{"compound": "Si", "space_group": "Fd-3m, no. 227", "system": "Pd substituting for Si at the 90° Shockley partial, Burgers vector 1/6⟨112⟩, line along ⟨110⟩, glide plane (111), core structure: glide set, with the single-period reconstruction, one defect per 15.4 Å of line", "method": "r²SCAN", "nearest-neighbor distance of Pd at the dislocation core, charge state 0 [Å]": 2.33, "net atomic charge of Pd at the dislocation core from Löwdin population analysis, charge state 0 [e]": 0.40, "lowest-energy site to core center distance (q = 0) [Å]": 0.8, "excess Voronoi volume, in the undecorated dislocation core, of the lowest-energy site for defect charge 0 [%]": 0.0}